Calculations on the etch step (*N)2(*NH)Si(OH) + HF(g) + HF(g) → (*N)(*NH)SiF(OH) + *NH + HF(g) (HF breaking the Si-N back bond (to *N), with a second HF as the proton's relay) on β-Si₃N₄(0001) with OH and NH coverages of 6.0 and 6.0 nm⁻² (1.50 nm² cell) with rev-vdW-DF2//r2SCAN+rVV10 (remark: not checked against measurements; a better way to the gas may need less; the surface is metastable, as it has a lower form) yield an energy required to desorb the volatile reaction product of 0.54 eV. With HSE06, we obtain for an O vacancy near the interface of monoclinic ZrO₂(001) on amorphous SiO₂ (1.8 Å into the monoclinic ZrO2 from interface 2, at a site bonded to 3 Zr) (remark: one site in one model; this method missed its lab check) a Fermi-contact term A_iso for Zr-91, atom of highest spin density, q = -1 of 11.6 MHz. With dielectric-dependent r2SCAN hybrid on r2SCAN geometries, we obtain for Si_P at the P core of the 30° Shockley partial dislocation in gallium(III) phosphide (F4̄3m) (Burgers vector 1/6⟨112⟩, line along ⟨110⟩, glide plane (111), core structure: glide set, with its core atoms paired along the line, one defect per 15.4 Å of line) (remark: the same calculation in r2SCAN missed its lab check in Si; includes the potential of a charged line, which depends on the cell) a dislocation binding energy of the defect with charge -1, positive if attractive of 0.86 eV. With optB88-vdW on rev-vdW-DF2 geometries, we obtain for an ordered monolayer of the phosphonic acid C10H6F17O3P (R-PO(OH)2 → RPO3H* + ½ H2, R = 1H,1H,2H,2H-perfluorodecyl) on Pd(111) (clean surface) (remark: not checked against measurements; r2SCAN+rVV10's magnetism here may be an artefact; a small difference, which magnifies errors) a differential reaction energy per molecule from 3.05 to 3.81 molecules/nm² (negative = favorable) of -2.2 eV. Calculations on the reaction TaCp2(NH)* → TaCp2N* + H* on N-terminated ε-TaN(10-11) with r2SCAN+rVV10//rev-vdW-DF2 (remark: the same calculation in rev-vdW-DF2 missed its lab check) yield an energy barrier for the surface reaction from the adsorbed initial state of 1.53 eV. Calculations on a supported Co_3 cluster on bare m-ZrO₂(1̄11) (unreacted with the surface) with r2SCAN+rVV10 (remark: this method missed its lab check) yield an energy of the heaped or upright form relative to the flat-lying form of 0.55 eV. With PBEsol on rescaled r2SCAN geometries, we obtain for boron diffusing interstitially in vanadium (Im3̄m) (remark: the same calculation in r2SCAN missed its lab check on diffusivities; run without spin, though r2SCAN would give the crystal moments) a classical energy barrier to three-dimensional migration (no ZPE) of 0.53 eV and an activation energy for three-dimensional migration including r2SCAN zero-point energy of 0.50 eV. Calculations on gaseous TeMe(OSiMe3) (name: methyl(trimethylsiloxo)tellurium) with G0W0@ωB97X-D3(BJ)//ωB97X-D3(BJ) yield a binding energy of occupied level 1, counted from the highest, with levels of like energy grouped of 7.8 eV.